Simulation summary

| compound | system | functional | remark | result |
|---|---|---|---|---|
| amorphous HfO₂ film surface with an areal OH density of 6.7/nm² | reaction HfCl4 → HfCl3* + Cl* at a full inhibitor layer of acetic acid (bound by AcOH + OH* → C2H3O2* + H2O; 6.7 per nm²), less one molecule per cell,, 10 Pa gas pressure, 1.19 nm² cell | transition-state theory on rev-vdW-DF2//r2SCAN+rVV10 | not checked against measurements; one patch of a glass that a learned potential made; the product can fall back, so it assumes a further step that takes 1 s; with estimated vibrations | log10 of the net rate per site in s⁻¹, ignoring competing reactions (150 °C) -14.4; log10 of the net rate per site in s⁻¹, ignoring competing reactions (250 °C) -12.4; log10 of the net rate per site in s⁻¹, ignoring competing reactions (350 °C) -12.5 |
| amorphous Al₂O₃ film surface with an areal OH density of 7.2/nm² | reaction Mo(cht)(CO)3 → Mo(cht)(CO)2* + CO (Mo(cht)(CO)3 = tricarbonyl(cycloheptatriene)molybdenum) at a full inhibitor layer of aniline (bound by aniline + OH* → C6H6N* + H2O; 4.5 per nm²), less one molecule per cell,, 10 Pa gas pressure, 1.11 nm² cell | transition-state theory on optB88-vdW//r2SCAN+rVV10 | not checked against measurements; from a constrained structure, not a true saddle; one patch of a glass that a learned potential made; the final products' energy is unknown; the slab has a lower form; with estimated vibrations | log10 of the net rate per site in s⁻¹, ignoring competing reactions (150 °C) -49.8; log10 of the net rate per site in s⁻¹, ignoring competing reactions (250 °C) -40.7; log10 of the net rate per site in s⁻¹, ignoring competing reactions (350 °C) -34.5 |
| amorphous Si₃N₄ film surface with NH₂ and NH site densities of 4.3 and 4.3 nm⁻², respectively | reaction NH2* + BuNH2 → C4H10N* + NH3 (BuNH2 = butylamine), 10 Pa gas pressure, 1.16 nm² cell | transition-state theory on ωB97M-V//r2SCAN+rVV10 | r2SCAN+rVV10 missed its lab check on sticking probabilities; a higher saddle may lie on the way; its edge-sharing tetrahedra may be unusually reactive; one patch of a glass that a learned potential made; the slab has a lower form; with estimated vibrations | log10 of the net rate per site in s⁻¹, ignoring competing reactions (150 °C) -13.7; log10 of the net rate per site in s⁻¹, ignoring competing reactions (250 °C) -11.3; log10 of the net rate per site in s⁻¹, ignoring competing reactions (350 °C) -9.6; log10 of the net rate per site in s⁻¹, ignoring competing reactions (450 °C) -8.4 |
| bare Cu(111) slab | reaction [C4H9S]* + Hf(NMe2)4 → NMe2* + [C4H9S]Hf(NMe2)3 (Hf(NMe2)4 = tetrakis(dimethylamido)hafnium) at a full inhibitor layer of butanethiol (bound by BuSH → C4H9S* + ½ H2; 6.1 per nm²), less one molecule per cell,, 10 Pa gas pressure, 1.48 nm² cell | transition-state theory on r2SCAN+rVV10 | not checked against measurements; a surface atom is drawn up, over an unknown barrier; an inhibitor lifts off the surface, over an unknown barrier; from a constrained structure, not a true saddle; the final products' energy is unknown; with estimated vibrations | log10 of the net rate per site in s⁻¹, ignoring competing reactions (150 °C) -40.4; log10 of the net rate per site in s⁻¹, ignoring competing reactions (250 °C) -33.7; log10 of the net rate per site in s⁻¹, ignoring competing reactions (350 °C) -29.1 |
| TiN(100) (clean surface) | reaction [C6H6N]* + RuCp2 → C5H5* + [C6H6N]Ru(C5H5) (RuCp2 = bis(cyclopentadienyl)ruthenium) at a full inhibitor layer of aniline (bound by aniline → C6H6N* + ½ H2; 4.5 per nm²), 10 Pa gas pressure, 1.78 nm² cell | transition-state theory on optB88-vdW//r2SCAN+rVV10 | not checked against measurements; from a constrained structure, not a true saddle; its electronic state is in doubt; the final products' energy is unknown; with estimated vibrations | log10 of the net rate per site in s⁻¹, ignoring competing reactions (150 °C) -50.8; log10 of the net rate per site in s⁻¹, ignoring competing reactions (250 °C) -41.0; log10 of the net rate per site in s⁻¹, ignoring competing reactions (350 °C) -34.4 |
| amorphous SiO₂ film surface with an areal OH density of 4.1/nm² | reaction O-H* + Ti(NMe2)4 → O-Ti(NMe2)3* + HNMe2 (Ti(NMe2)4 = tetrakis(dimethylamido)titanium) at a full inhibitor layer of bis(dimethylamino)dimethylsilane (bound by SiMe2(NMe2)2 + H* → SiC4H12N* + C2H7N; 2.1 per nm²), 10 Pa gas pressure, 1.45 nm² cell | transition-state theory on optB88-vdW//r2SCAN+rVV10 | not checked against measurements; an unconfirmed saddle; one patch of a glass that a learned potential made; the slab has a lower form; with estimated vibrations | log10 of the net rate per site in s⁻¹, ignoring competing reactions (150 °C) 0.3; log10 of the net rate per site in s⁻¹, ignoring competing reactions (250 °C) -0.5; log10 of the net rate per site in s⁻¹, ignoring competing reactions (350 °C) -1.0 |
| wz-CoO(0001) with 5.7 bridging OH nm⁻², as a model of the native oxide on cobalt | reaction O-H* + Ru(tmm)(CO)3 → O-Ru(CO)3(tmm·H)* (Ru(tmm)(CO)3 = tricarbonyl(trimethylenemethane)ruthenium) at a full inhibitor layer of acetylacetone (enol) (bound by Hacac + OH* → C5H7O2* + H2O; 2.8 per nm²), 10 Pa gas pressure, 1.40 nm² cell | transition-state theory on optB88-vdW//r2SCAN+rVV10 | not checked against measurements; from a constrained structure, not a true saddle; other bonds change too; this method nearly closes the oxide's gap; with estimated vibrations | log10 of the net rate per site in s⁻¹, ignoring competing reactions (150 °C) -23.1; log10 of the net rate per site in s⁻¹, ignoring competing reactions (250 °C) -18.8; log10 of the net rate per site in s⁻¹, ignoring competing reactions (350 °C) -15.9 |
| bare Ru(0001) slab | reaction Ru(EtCp)2 → C14H17Ru* + H* (by C-H scission; Ru(EtCp)2 = bis(ethylcyclopentadienyl)ruthenium) at a full inhibitor layer of butanethiol (bound by BuSH → C4H9S* + ½ H2; 5.7 per nm²), less one molecule per cell,, 10 Pa gas pressure, 1.57 nm² cell | transition-state theory on r2SCAN+rVV10 | not checked against measurements; an unconfirmed saddle; assumes that the H is carried off; with estimated vibrations | log10 of the net rate per site in s⁻¹, ignoring competing reactions (150 °C) -2.2; log10 of the net rate per site in s⁻¹, ignoring competing reactions (250 °C) -2.1; log10 of the net rate per site in s⁻¹, ignoring competing reactions (350 °C) -2.0 |